{"compound": "TiCl4 adsorbed at the a-HfO2 surface with an F density of 6.7 per nm²", "system": "coverage 0.84 per nm², intact", "method": "rev-vdW-DF2//r2SCAN+rVV10", "remark": "not checked against measurements; one small patch, and a learned potential made the glass; the surface is metastable, as it has a lower form; a bond of the surface opens", "E_ads (negative for stable adsorption) [eV]": -0.85}
{"compound": "gas-phase reaction GaEt3 + HF → GaEt2F + C2H6", "method": "transition-state theory on ωB97M(2)//PBE0-D3(BJ)", "remark": "not checked against measurements; the barrier from the reactants' complex may be much higher", "decadic logarithm of the rate per molecule (s⁻¹) at T = 200 °C with 100 Pa of the co-reactant": 1.1, "decadic logarithm of the rate per molecule (s⁻¹) at T = 300 °C with 100 Pa of the co-reactant": 1.4, "decadic logarithm of the rate per molecule (s⁻¹) at T = 400 °C with 100 Pa of the co-reactant": 1.7}
{"compound": "hexagonal VN (vanadium(III) nitride)", "space_group": "#187", "system": "dissolved Cu, rich limits set by the pure elements or spontaneous vacancies, ignoring other compounds", "method": "RPBE on r2SCAN geometries", "remark": "not checked against measurements", "equilibrium interstitial diffusion activation energy Q in the V-rich limit, measured from its lowest-energy site [eV]": 6.81, "equilibrium interstitial diffusion activation energy Q in the N-rich limit, measured from its lowest-energy site [eV]": 8.75}
{"compound": "(0001)-oriented α-Al2O3 with its surface hydroxylated to 15.3 bridging OH per nm²", "system": "adsorbed product of the step O-H* + Hf(OtBu)4 → O-Hf(OtBu)3* + tBuOH, coverage 0.73 per nm²", "method": "r2SCAN on r2SCAN+rVV10 geometries", "remark": "the product may have lower forms", "ΔE_vac relative to the adsorbate-free surface [eV]": 0.44}
{"compound": "gas-phase dissociative ionization e⁻ + Hnacnac → CH3NC(CH3)CHCCH3⁺ (rearranged) + NHMe + 2 e⁻", "system": "parent molecule: N,N'-dimethyl-2,4-pentanediimine (enamine)", "method": "r2SCAN-D4//ωB97X-D3(BJ)", "thermochemical threshold at 0 K [eV]": 9.35}
{"compound": "gas-phase reaction InCl2(NMe2) → InCl2 + NMe2", "method": "r2SCAN-D4//PBE0-D3(BJ)", "remark": "not checked against measurements", "BDE_298 [kJ/mol]": 202.9}
{"compound": "aqueous cleavage of the Sn-O bond of Sn(OH)3-OIn(OH)2(H2O) (a cluster model of an oxide of In, Ga, Zn or Sn, such as IGZO or ITO) by HCl", "system": "3 further explicit waters, etchant at 1 mol/L, its parts already together, a path on which the metal first binds the new group", "method": "PBE0-D3(BJ)/SMD//B3LYP-D4", "remark": "this method missed its lab check; the change with temperature is unreliable; the metal has fewer neighbors than in many solids, so may react far more easily than its film; the metal may hold too few waters; ωB97M-V's barriers on metals are below measured ones; forms with a further bridge, which can be much lower, were left out", "log10 k (Eyring, per bond, k in s⁻¹, 80 °C, 1 M preassociated etchant)": 4.3}
{"compound": "an isolated pair of neutral Sb and W atoms", "system": "lowest electronic state found, spin-unrestricted", "method": "scalar-relativistic ωB97M-V", "remark": "unlike r2SCAN's", "net unpaired electron count at an internuclear distance of 0.4 Å": 3}
{"compound": "gas-phase reaction TeI2 → TeI + I", "method": "ωB97M-V//PBE0-D3(BJ)", "remark": "spin-orbit coupling is treated only roughly", "BDE_298 [kJ/mol]": 133.5, "ΔG_r at 298 K and 1 bar [kJ/mol]": 100, "ΔG_r at 500 K and 1 bar [kJ/mol]": 76, "ΔG_r at 700 K and 1 bar [kJ/mol]": 52}
{"compound": "wet-etch step in which H3PO4 in water breaks the Si-F bond of SiF3-F", "system": "3 further explicit waters, etchant at 1 mol/L, associative path", "method": "ωB97M-V/SMD//B3LYP-D4", "remark": "this method missed its lab check", "effective activation Gibbs energy at 25 °C (maximum rise above the lowest preceding minimum, reactants included) [kJ/mol]": 57.0, "log10 k (Eyring, per bond, k in s⁻¹, 25 °C, 1 M etchant)": 2.8}
{"compound": "the gas-phase dissociative ionization e⁻ + CH3Cl → CH2Cl⁺ + H + 2 e⁻", "method": "r2SCAN-D4//ωB97X-D3(BJ)", "thermochemical threshold at 0 K [eV]": 12.91}
{"compound": "solid Ti(C12H24N3)2Cl2 (C12H24N3 has SMILES CC(C)N=C([N-]C(C)C)N1CCCCC1)", "system": "molecular crystal, space group P-1, 2 formula units per primitive cell", "method": "rev-vdW-DF2", "remark": "this method missed its lab check on differences between like compounds; this functional's sublimation energies depend on the pseudopotentials", "magnitude of the static lattice energy (vibrations neglected) [kJ/mol]": 178.7, "ΔH_subl at 298 K (est., static energy less 2RT) [kJ/mol]": 173.8, "intermolecular cohesive energy (molecules fixed in their crystal conformation) [kJ/mol]": 193.6, "intramolecular energy change on going from the crystal conformation to the relaxed gas-phase conformation [kJ/mol]": -14.9}
{"compound": "surface reaction CHCHCHCHCH(ads) + O(ads) → CHCHCCHCH(ads) + OH(ads) on Ni(111)", "method": "rev-vdW-DF2", "remark": "this method missed its lab check", "activation barrier with respect to the separately adsorbed reactants [eV]": 1.17}
{"compound": "pair of neutral F atoms in vacuum", "system": "lowest electronic state found, classical scattering by the repulsive part of the potential, by centre-of-mass energy", "method": "scalar-relativistic CCSD(T)", "remark": "not checked against measurements; less sure, as one determinant describes the pair poorly", "cross section for momentum transfer at an energy of 300 eV [Å²]": 0.805, "cross section for momentum transfer at an energy of 1000 eV [Å²]": 0.354, "cross section for momentum transfer at an energy of 3000 eV [Å²]": 0.128}
{"compound": "fluorinated monoclinic ZrO2(-111), with 18.0 F per nm²", "system": "band of the antisymmetric Zr-F stretch of F bonded to three Zr (mixed with the Zr-F stretch of F bonded to two Zr; 3 modes per cell), 1.3 nm² cell", "method": "r2SCAN+rVV10", "remark": "not checked against measurements", "out-of-plane IR intensity per cell [km/mol]": 4.8}
{"compound": "180° DW on (10-10) in wurtzite-type SiC", "system": "the zigzag inversion boundary IDB*, at +2% biaxial strain across the polar axis", "method": "r2SCAN+rVV10", "remark": "not checked against measurements", "domain-wall energy [mJ/m²]": 435.2, "E_a for one-step motion of the whole domain wall, per unit area [mJ/m²]": 916.6, "field for barrierless sideways motion of the domain wall as a whole at T = 0 K [MV/cm]": 37, "ΔP (across the wall) [μC/cm²]": 367.2}